Computed values

| Formula | Case | Functional | Remark | Log10 of the rate constant in cm³ molecule⁻¹ s⁻¹ (100 °C, high-pressure limit) | Log10 of the rate constant in cm³ molecule⁻¹ s⁻¹ (200 °C, high-pressure limit) | Log10 of the rate constant in cm³ molecule⁻¹ s⁻¹ (300 °C, high-pressure limit) | Log10 of the rate constant in cm³ molecule⁻¹ s⁻¹ (400 °C, high-pressure limit) |
|---|---|---|---|---|---|---|---|
| gas-phase ligand-exchange reaction W(CH3)6 + SiH2Cl2 → W(CH3)5Cl + SiH2ClCH3 | - | transition-state theory with Eckart tunneling on PW6B95-D3(BJ)//ωB97X-D3(BJ) | not checked against measurements | -34.0 | -30.3 | -27.8 | -26.0 |
| gas-phase reaction Rh(Me-amd)(CO)2 + Cl2 → Rh(Me-amd)Cl2(CO)2 | Me-amd: N,N'-dimethylacetamidinate | transition-state theory with Eckart tunneling on r2SCAN-D4//ωB97X-D3(BJ) | the same calculation in ωB97M-V missed its lab check on rates; spin-contaminated; may be far slower at low pressure | -14.7 | -14.4 | -14.3 | -14.1 |
| gas-phase oxidative addition MoHCp(CO)2 + Si2H6 → MoH(SiH3)2Cp(CO)2 | - | transition-state theory with Eckart tunneling on r2SCAN-D4//ωB97X-D3(BJ) | the same calculation in ωB97M-V missed its lab check on rates; overstated, as the saddle lies below the reactants; may be far slower at low pressure | -10.3 | -11.2 | -11.8 | -12.3 |
| gas-phase proton-transfer reaction Ti(NH2)Cl3 + NH3 → Ti(NH2)2Cl2 + HCl | - | transition-state theory with Eckart tunneling on PBE0-D3(BJ)//ωB97X-D3(BJ) | the same calculation in ωB97M-V missed its lab check on rates | -21.6 | -20.0 | -18.9 | -18.1 |
| gas-phase abstraction Rh(C2H4)2(acac) + NH2 → Rh(CH3C(O)CHC(CH2)O)(C2H4)2 + NH3 | acac: acetylacetonate | transition-state theory with Eckart tunneling on ωB97M-V//ωB97X-D3(BJ) | not checked against measurements | -16.4 | -15.8 | -15.4 | -15.0 |
| gas-phase ligand-exchange reaction MoHF5 + SiH4 → MoH2F4 + SiH3F | - | transition-state theory with Eckart tunneling on PW6B95-D3(BJ)//ωB97X-D3(BJ) | not checked against measurements; a lower saddle may exist | -21.1 | -19.5 | -18.4 | -17.5 |
| gas-phase ligand-exchange reaction CoCl2 + SiH2I2 → CoClI + SiH2ClI | - | transition-state theory with Eckart tunneling on PW6B95-D3(BJ)//ωB97X-D3(BJ) | not checked against measurements | -13.8 | -13.8 | -13.8 | -13.8 |
| gas-phase abstraction NbH3Cp2 + CH3 → NbH2Cp2 + CH4 | - | transition-state theory with Eckart tunneling on PBE0-D3(BJ)//ωB97X-D3(BJ) | not checked against measurements | -12.7 | -12.6 | -12.6 | -12.5 |
| gas-phase protolysis Mo(N(CH3)2)4 + CH3CH(CH3)OH → Mo(CH3CH(CH3)O)(N(CH3)2)3 + HN(CH3)2 | - | transition-state theory with Eckart tunneling on PW6B95-D3(BJ)//ωB97X-D3(BJ) | the same calculation in ωB97M-V missed its lab check on rates | -18.4 | -17.9 | -17.5 | -17.2 |
| gas-phase ligand-exchange reaction InCl3 + SiF4 → InCl2F + SiClF3 | - | transition-state theory with Eckart tunneling on PBE0-D3(BJ)//ωB97X-D3(BJ) | not checked against measurements; part of the path wasn't followed, so the barrier may be higher | -23.6 | -21.2 | -19.9 | -19.0 |
| gas-phase ligand-exchange reaction MoH2Cl2 + BH3 → MoH3Cl + BH2Cl | - | transition-state theory with Eckart tunneling on ωB97M-V//ωB97X-D3(BJ) | not checked against measurements; in ωB97M-V at 300 °C it's limited by the products' separation, so only an upper bound; overstated, as the saddle lies below the reactants; the pair may be trapped as a complex | -16.1 | -14.6 | -13.6 | -12.8 |
| gas-phase proton-transfer reaction Al(CH3O)2(CH3) + CH3OH → Al(CH3O)3 + CH4 | - | transition-state theory with Eckart tunneling on r2SCAN-D4//ωB97X-D3(BJ) | the same calculation in ωB97M-V missed its lab check on rates; overstated, as the saddle lies below the reactants | -10.8 | -11.6 | -12.0 | -12.3 |
| gas-phase abstraction Rh(EtCp)(CO)2 + H → Rh(cyclo[C(CH2CH2)CHCHCHCH])(CO)2 + H2 | - | transition-state theory with Eckart tunneling on ωB97M-V//ωB97X-D3(BJ) | not checked against measurements | -16.4 | -15.2 | -14.4 | -13.8 |
| homogeneous gas reaction ScBr3 + CH3 → ScBr2 + CH3Br (abstraction route) | - | transition-state theory with Eckart tunneling on r2SCAN-D4//ωB97X-D3(BJ) | not checked against measurements; in ωB97M-V at 300 °C it's limited by the products' separation, so only an upper bound | -33.6 | -28.5 | -25.1 | -22.8 |
| gas-phase silylation reaction BBr3 + Si2Cl6 → BBr2SiCl3 + SiBrCl3 | - | transition-state theory with Eckart tunneling on PBE0-D3(BJ)//ωB97X-D3(BJ) | not checked against measurements | -47.2 | -40.6 | -36.2 | -33.2 |
| gas-phase protolysis MnCp2 + PH3 → Mn(PH2)Cp + CpH | - | transition-state theory with Eckart tunneling on PW6B95-D3(BJ)//ωB97X-D3(BJ) | the same calculation in ωB97M-V missed its lab check on rates; a ground state's spin is unsure | -26.8 | -23.9 | -22.0 | -20.6 |